Calculated properties

When the Alᵢ defect in diamond cubic silicon (charge +1, no free-carrier scattering, 1e20 defects/cm³) is calculated with PBEsol (partly with r2SCAN force constants) + T-matrix and Boltzmann transport (remark: the same calculation in r2SCAN missed its lab check on dopants that give free carriers; from a small supercell, whose images affect the defect strongly), the lattice thermal conductivity at 200 K is 141 W/(m K), the lattice thermal conductivity at 400 K is 65.4 W/(m K) and the lattice thermal conductivity at 600 K is 43.4 W/(m K).
We ran r2SCAN + T-matrix and Boltzmann transport on Fe on Al's site in wurtzite AlN in P63mc (charge -1, 4 unpaired electrons, no free-carrier scattering, 1e20 defects/cm³, averaged over directions) (remark: this method missed its lab check on dopants that give free carriers; the defect's scattering is probably a little low; leaves out scattering by the defect's spin or reorientation) and found that its lattice thermal conductivity at 200 K is 230 W/(m K), its lattice thermal conductivity at 400 K is 119 W/(m K) and its lattice thermal conductivity at 600 K is 83.3 W/(m K).
When the Feᵢ defect in 3C-silicon carbide (neutral, 2 unpaired electrons, 1e20 defects/cm³) is calculated with HSE06 (partly with r2SCAN force constants) + T-matrix and Boltzmann transport (remark: the same calculation in r2SCAN missed its lab check; leaves out scattering by the defect's spin or reorientation; may not be converged in the phonon mesh; from a small supercell, whose images affect the defect strongly), the lattice thermal conductivity at 200 K is 276 W/(m K), the lattice thermal conductivity at 400 K is 160 W/(m K) and the lattice thermal conductivity at 600 K is 117 W/(m K).
We ran HSE06 (partly with r2SCAN force constants) + Boltzmann transport (3- and 4-phonon and isotope scattering) on zinc-blende GeSi in F-43m (ordered model) (remark: not checked against measurements; the real, disordered material conducts heat much less well) and found that its lattice thermal conductivity at 200 K is 201 W/(m K), its lattice thermal conductivity at 300 K is 133 W/(m K), its lattice thermal conductivity at 400 K is 99.2 W/(m K) and its lattice thermal conductivity at 600 K is 64.3 W/(m K).